Calculated properties

## Zr (space group Fm-3m)
PET-OMAD-S (machine-learned potential) results
energy relative to hcp: 29.58 meV per atom